First-principles data

Calculations on BaPb on top of a-ZrO$_{2}$ with r2SCAN (remark: a learned potential made the glass) yield a work function of the parted electrode of 2.36 eV and a unrelaxed work of separation of 1.93 J/m². Calculations on fluorite-type nickel disilicide (111)/hexagonal pentatitanium trisilicide (0001) with r2SCAN+rVV10 yield a work of separation of 3.19 J/m², a shortest distance across of 2.47 Å and a contact potential of 1.61 eV. Calculations on a rhombohedral RbHoO$_{2}$(0001)/orthorhombic indium(I) bromide (010) stack, lattice match 2 with r2SCAN+rVV10 with HSE06 band edges (remark: 4f levels left out) yield a valence offset (film less substrate) of 0.499 eV and a conduction offset (film less substrate) of 4.26 eV. Calculations on cubic cobalt aluminide (100)/chalcopyrite silver aluminum telluride (103), lattice match 2 with r2SCAN+rVV10 yield a shortest distance across of 2.35 Å and an interface dipole of -1.36 eV.